PBEsol on rescaled r2SCAN geometries predicts that interstitial Br in Pt (Fm-3m) (under 1 bar each of HBr and H2, if no compound forms) (remark: not checked against measurements; run without spin, though r2SCAN would give the crystal moments; the small cell strains the interstitial, raising its energy) has a log10 of the equilibrium concentration of dissolved Br in atoms per host atom at 100 °C of -106.0, a log10 of the equilibrium concentration of dissolved Br in atoms per host atom at 400 °C of -61.2 and a log10 of the equilibrium concentration of dissolved Br in atoms per host atom at 800 °C of -40.3.